Calculated properties

HISS gives an N vacancy near the interface of Si3N4 on the polar faces of Al0.25Ga0.75N (1.4 Å into the Al0.25Ga0.75N from interface 1, the metal face, (0001), of Al0.25Ga0.75N against Si3N4) (remark: one site in one model; a metastable level in HSE06; the same calculation in HSE06 missed its lab check) an Et − Ev (+3/+2), Al0.25Ga0.75N of 1.18 eV and an Et − Ev (+2/+1), Al0.25Ga0.75N of 0.99 eV.
r2SCAN meta-GGA gives an In atom (bonded to 6 O; 2.69 Å from the defect) at interstitial H (charge -1; as a hydroxyl; nearest metals Zn at 2.6 Å, In at 2.7 Å, Ga at 2.8 Å, In at 2.9 Å and In at 2.9 Å) in amorphous In-Ga-Zn oxide (In:Ga:Zn = 5:1:6) (remark: such values missed their lab check, which had only other elements; a learned potential made the glass; it may ionize in a larger cell; metals trap two of the electrons, and in HSE06 such forms are almost never as stable as charge +1) a ¹¹⁵In C_Q of -115 MHz and a ηQ of 0.84.
HSE06 ΔSCF on r2SCAN geometries gives the gallium–gallium complex (Ga_Mg–Ga_Mg) in MgO (charge 0, atom: O with 4 Mg at 1.96 to 2.23 Å and 2 Ga at 2.00 to 2.39 Å, 2.0 Å from the defect) (remark: such values missed their lab check) a change in oxygen 1s binding energy from its perfect-crystal value of -0.47 eV.
RPBE ΔSCF on r2SCAN+rVV10 geometries predicts that a C atom (bonded to 2 H, N and C; one of 4 alike) of intact adsorbed Hf(NEtMe)4 on Mo(110), with half a layer of O in threefold hollows (2×1) (coverage 0.55 per nm²) (remark: not checked against measurements; at best metastable, as a reacted form is lower) has a core-level C 1s binding-energy shift (relative to C bonded to 2 H, N and C in gaseous Hf(NEtMe)4, after adding the adsorbate-free surface's work function) of -0.97 eV.
r2SCAN meta-GGA predicts that Cu in bcc Ta at the Σ = 3 symmetric tilt boundary, GB plane (111), rotation axis [1-10] (replacing Ta at the most open boundary site, coverage of one solute atom per 0.76 nm²) (remark: this method missed its lab check) has a dopant or impurity segregation energy, bulk Ta substitutional site as zero (negative if trapped) of 0.82 eV.
G0W0@ωB97X-D3(BJ)//ωB97X-D3(BJ) predicts that gaseous GeF(dmamp) (name: (1-dimethylamino-2-methyl-2-propoxo)fluorogermanium) (remark: not checked against measurements) has an ionization energy of occupied level 28, counted from the highest, degenerate levels grouped of 30.3 eV and an ionization energy of occupied level 29, counted from the highest, degenerate levels grouped of 34.1 eV.
r2SCAN molecular dynamics gives one impact of a neutral 25 eV Ar atom on α-cristobalite SiO2(101) surface carrying 4.9 OCH3 per nm² (perpendicular incidence, aimed 0.1 Å off the highest Si atom, path 1.24 Å from H (1.9 Å above the top) and 1.33 Å from C (0.8 Å above the top), substrate at 0 K, depths from the host's highest atom, positive downward, negative above) (remark: the total energy wasn't well conserved; one trajectory, not a mean) a kinetic energy (KE) of the substrate atoms at a simulation time of 42.2 fs of 10.31 eV, a kinetic energy (KE) of the substrate atoms at a simulation time of 72.1 fs of 6.20 eV, a kinetic energy (KE) of the substrate atoms at a simulation time of 111.7 fs of 9.90 eV, a kinetic energy (KE) of the substrate atoms at a simulation time of 189.6 fs of 9.45 eV, a kinetic energy (KE) of the substrate atoms at a simulation time of 250 fs of 7.95 eV and a kinetic energy (KE) of the substrate atoms at a simulation time of 290.1 fs of 7.77 eV.
r2SCAN with semicore states predicts that a Zn atom (bonded to 4 O at 1.94 to 2.01 Å) in a-InZnO (In:Zn = 2:1) (melt-quench model no. 3, without defects) (remark: such values missed their lab check; a learned potential made the glass) has a ⁶⁷Zn quadrupole coupling C_Q (eQV_zz/h) of 7.4 MHz.
transition-state theory on rev-vdW-DF2//r2SCAN+rVV10 gives the reaction WCl5 → WCl4* + Cl* (dissociative adsorption) on Au(111) clean surface (periodic surface cell, 1.16 nm²) (remark: r2SCAN+rVV10 missed its lab check on barriers) a log₁₀ of the rate of crossing the barrier from the gas, per free site, in s⁻¹, at p = 1 Torr and T = 100 °C of 1.8, a log₁₀ of the rate of crossing the barrier from the gas, per free site, in s⁻¹, at p = 1 Torr and T = 200 °C of 1.4, a log₁₀ of the rate of crossing the barrier from the gas, per free site, in s⁻¹, at p = 1 Torr and T = 300 °C of 1.1, a log₁₀ of the rate of crossing the barrier from the gas, per free site, in s⁻¹, at p = 1 Torr and T = 400 °C of 1.0, a common logarithm of the rate constant in s⁻¹ for the adsorbed reactant to cross the barrier at 100 °C of 4.3 and a common logarithm of the rate constant in s⁻¹ for the adsorbed reactant to cross the barrier at 200 °C of 6.0.
r2SCAN+rVV10 gives the etch step (*Si)SiF3 → *SiF + SiF2(g) (SiF2 leaving; once the site has reacted with 2 HF) on H-terminated Si(110) (one H per surface Si atom) (supercell cross-section 1.25 nm²) (remark: this method missed its lab check on barriers; a lower path may exist; may include the relief of strain in an etched pit) an energy barrier for the back reaction from the adsorbed product complex of 1.07 eV.
RPBE ΔSCF on r2SCAN+rVV10 geometries gives a surface Al atom (bonded to 8 Al, and to F of the adsorbate; 0.3 Å above the adsorbate-free surface's top heavy atom; one of 2 alike) beside reacted MoF6 (split into F4Mo (on Al) and 2 × F (on Al)) on bare Al(111) (coverage 0.91 per nm²) (remark: its lab check passed, but had no case like this; other products may be lower) an Al 2p3/2 core-level binding energy relative to EF (calibrated against one experimental peak) of 72.89 eV and an Al 2p3/2 core-level shift with respect to the substrate line of 0.25 eV.
ωB97M-V/SMD//B3LYP-D4 predicts that silicon–silicon bond cleavage of SiH3–SiH3 by water in aqueous solution, modelling silicon (no additional explicit H2O molecules, 1 mol/L etchant, direct route without an adduct) (remark: this method missed its lab check; a structure keeps a stray imaginary mode) has an electronic energy of the reactant complex relative to the isolated reactants of -6.4 kJ/mol.
HSE06 ΔSCF on r2SCAN+rVV10 geometries predicts that a C atom (in C11H18OTi; bonded to 3 H and C; one of 5 alike) of the adsorbed product of the step O-H* + O-Ti(C5Me5)(OMe)2* → (O)2Ti(C5Me5)(OMe)* + MeOH (earlier: Ti(C5Me5)(OMe)3 binds at O-H and loses OMe as MeOH) on OH-terminated anatase TiO2(001) (4.7 terminal OH nm⁻²) (surface coverage 0.78 nm⁻²) (remark: not checked against measurements; the real surface's full reconstruction is left out; the product may have lower forms) has a core-level C 1s binding-energy shift (relative to C bonded to 3 H and C in gaseous Ti(C5Me5)(OMe)3) of 0.02 eV.
r2SCAN on HSE06 geometries predicts that gallium-site tungsten (W_Ga) in beta-Ga2O3 (charge +1, spin 1, on the Ga site with 6 O at a mean 2.00 Å, about C1 symmetry, nucleus: Ga with 4 O at 1.82 to 1.86 Å, 3.41 Å from the atom with the most spin) (remark: the isotropic part lacks core polarization; in a test radical the isotropic part was over 25% off the all-electron value) has an isotropic hf interaction constant a of ⁶⁹Ga of 46.7 MHz and a dipolar hyperfine coupling T(⁶⁹Ga) (A∥ = A_iso + 2T) of 1.74 MHz.
r2SCAN+rVV10//rev-vdW-DF2 predicts that acac* + CH3CH2OH* → Hacac* + CH3CH2O* on Cu(111) (Hacac: acetylacetone (enol), acac: acetylacetonate) (remark: not checked against measurements) has an energy of reaction with all species adsorbed separately of -0.07 eV.
r2SCAN with semicore states gives a Ga atom (bonded to 4 O at 1.81 to 1.89 Å) in amorphous In-Ga oxide (In:Ga = 1:1) (defect-free, quenched sample 5) (remark: such values missed their lab check; a learned potential made the glass) a ⁷¹Ga NMR quadrupolar coupling parameter C_Q of 22.9 MHz.
r2SCAN+rVV10 on rescaled rev-vdW-DF2 geometries gives O out-diffusion at the Si/Ti-terminated Ti5Si3(0001) surface (adsorbed oxygen at 4.2 atoms per nm² (2 per cell), only the most loosely bound atom below the surface, moving from its most favorable site between 2.15 and 4.3 Å deep to the most favorable one at most 2.15 Å deep) (remark: not checked against measurements; the slab may have a lower magnetic state; run without spin, though it may be magnetic) a ZPE-uncorrected overall barrier of 3.18 eV.
r2SCAN meta-GGA gives a gold interstitial (Au_i) in luzonite Ga3AlAs4 (ordered phase of the alloy) a gold Bader net charge at a total defect charge of +1 of -0.50 e and a gold Bader net charge at a total defect charge of -1 of -0.37 e.
HSE06 on r2SCAN geometries gives an O atom (bonded to 2 In and 1 Zn; to 3 In and 1 Zn without the defect; 3.04 Å from the defect) at an O vacancy holding two H (charge 0; as two H on metals; the missing O was bonded to 3 In and 1 Ga; nearest metals Ga at 1.8 Å, In at 2.3 Å, In at 2.4 Å, In at 2.5 Å and In at 3.6 Å) in a-In–Ga–Zn–O with cation ratio In:Ga:Zn = 10:1:1 (remark: such values missed their lab check; a learned potential made the glass; includes a lasting rearrangement of the glass) a NQCC C_Q for ¹⁷O of 1.69 MHz.
rev-vdW-DF2 predicts that an ordered monolayer of the carboxylic acid C8H8O2 (R-COOH → RCOO* + H*, R = benzyl, H* on a surface anion) on bare monoclinic ZrO2(-111) (2.25 molecules per nm², 1 per cell) (remark: this kind of calculation missed its lab check; such tilts were far too large) has a θ_tilt of the chains (vs surface normal) of 90 deg.
RPBE//rev-vdW-DF2 gives the elementary step Ru(acac)2(CO)2(ads) → Ru(acac)(CO)2(ads) + acac(ads) on B-precovered Ru(10-15) (10.6 B/nm²) (1.69 nm² cell, acac: acetylacetonate) (remark: the barrier may be too high, as the path starts above the reactants' lowest state; the surface itself rearranges; the search may have missed a lower arrangement of the layer; the clean surface was searched harder than the layer; DFT didn't follow the whole path; it binds differently on the clean surface; the clean surface's value is doubtful) a ΔETS relative to the clean surface (gas-phase reference for both) of 0.65 eV.
TASK gives near-interfacial O_i defect in an a-Al2O3/a-In3GaZn2O8 stack (1.3 Å deep in the amorphous Al2O3 measured from interface #1, number of bonds: 2 to O for charge +2 e, 3 to Al for charge -2 e) (remark: one site in one model; includes a wider rearrangement of the stack; not converged with the cell's size; its depth differs with its charge; the same calculation in HSE06 missed its lab check) a defect effective U parameter centered on charge state +1 of 1.31 eV.
HSE06-D3(BJ)//r2SCAN+rVV10 predicts that the reaction Al* + 3 F* + 3 HI(g) → Al vacancy + AlI3(g) + 3 HF(g) at a top Al atom (originally bonded to 6 F) on α-AlF3(01-12) at its sixfold site (1.92 nm² cell) (remark: r2SCAN+rVV10 missed its lab check on which materials etch) has an energy of the overall reaction per atom removed of 5.86 eV.
binary-encounter-Bethe (BEB) theory on G0W0 levels//ωB97X-D3(BJ) predicts that gaseous Ir(allyl)(CO) (name: (allyl)(carbonyl)iridium) (remark: not checked against measurements) has a total electron ionization cross section at 50 eV of 18.7 Å², a total electron ionization cross section at 70 eV of 19.5 Å², a total electron ionization cross section at 100 eV of 18.9 Å², a total electron ionization cross section at 200 eV of 15.0 Å², a total electron ionization cross section at 500 eV of 8.89 Å² and a total electron ionization cross section at 1000 eV of 5.40 Å².
HSE06 on r2SCAN geometries predicts that an O atom (bonded to 1 In, 1 Ga and 1 Zn; 3.67 Å from the defect) at interstitial H (charge +1; as a hydroxyl; nearest metals In at 2.6 Å, Zn at 2.7 Å, In at 2.7 Å, Ga at 2.7 Å and In at 3.0 Å) in a-In–Ga–Zn–O with cation ratio In:Ga:Zn = 2:1:2 (remark: such values missed their lab check; a learned potential made the glass) has a NQCC C_Q for ¹⁷O of 5.76 MHz.
binary-encounter-Bethe (BEB) theory on G0W0 levels//ωB97X-D3(BJ) gives gaseous Mo(NtBu)2 (name: bis(tert-butylimido)molybdenum) (remark: not checked against measurements; a ground state's spin is unsure) a total electron ionization cross section at 50 eV of 33.6 Å², a total electron ionization cross section at 70 eV of 35.1 Å², a total electron ionization cross section at 100 eV of 33.9 Å², a total electron ionization cross section at 200 eV of 26.6 Å², a total electron ionization cross section at 500 eV of 15.5 Å² and a total electron ionization cross section at 1000 eV of 9.36 Å².
rev-vdW-DF2 predicts that an ordered monolayer of the thiol C6H6S (R-SH → RS* + ½ H2, R = phenyl) on bare Ir(111) surface (5.24 molecules/nm², 2 per cell) (remark: not checked against measurements) has a work function of the bare surface of 5.79 eV.
optB88-vdW//rev-vdW-DF2 gives the decomposition of surface-bound HCOOH to surface-bound CHOH and O on Rh(111) with 3.0 coadsorbed PF3 per nm² (cell cross-section 1.01 nm^2) (remark: the same calculation in rev-vdW-DF2 missed its lab check on clean surfaces' barriers; the barrier may be too high, as the path starts above the reactants' lowest state; the clean surface's value is doubtful) a ΔETS relative to the clean surface (gas-phase reference for both) of -0.10 eV.
r2SCAN meta-GGA predicts that an O atom (bonded to 1 In and 3 Ga; 2.77 Å from the defect) at an O vacancy holding two H (charge +2; as one H on metal and a hydroxyl; the missing O was bonded to 3 Ga and 1 Zn; nearest metals Ga at 1.8 Å, Ga at 2.0 Å, Ga at 2.4 Å, Zn at 2.7 Å and Ga at 3.5 Å) in a-In–Ga–Zn–O with cation ratio In:Ga:Zn = 1:4:1 (remark: such values missed their lab check; a learned potential made the glass) has a NQCC C_Q for ¹⁷O of 3.72 MHz and a ηQ of 0.69.
r2SCAN+rVV10 gives the reaction N-SiHCl2* + H → N-SiCl2* + H2 (hydrogen abstraction by a radical; following N-H* + SiHCl3 → N-SiHCl2* + HCl; the grafted Si is bonded to one NH of the surface) on NH2/NH-terminated β-Si3N4(0001) (6.0 and 6.0 nm⁻², respectively) (slab area 1.50 nm² per cell) (remark: not checked against measurements) an overall reaction energy ΔE (isolated reactants → isolated products) of -0.70 eV, a reaction energy from isolated reactants to adsorbed products (before desorption) of -0.75 eV and an energy required to desorb the gaseous product of 0.05 eV.
harmonic transition-state theory on optB88-vdW//rev-vdW-DF2 predicts that the elementary step SiF3I* → SiF2I* + F* on the Si-terminated (210) surface of HfSi (cell with b < c < a) (remark: the same calculation in rev-vdW-DF2 missed its lab check on barriers; only an estimate, as no saddle converged) has a 200 °C forward rate constant, log10(k/s⁻¹) of 7.2, a 300 °C forward rate constant, log10(k/s⁻¹) of 8.0, a 400 °C forward rate constant, log10(k/s⁻¹) of 8.5, a common logarithm of the rate constant of the back reaction in s⁻¹ per site, at 300 °C and unit coverages of -5.4 and a log10 γ at 300 °C, γ = reaction probability per gas-surface collision of -1.9.
r2SCAN with semicore states gives an O atom (bonded to 3 In and 1 Ga at 1.85 to 2.52 Å) in a-In–Ga–Zn–O with cation ratio In:Ga:Zn = 3:2:1 (melt-quench model no. 5, without defects) (remark: such values missed their lab check; a learned potential made the glass) a NQCC C_Q for ¹⁷O of 3.05 MHz.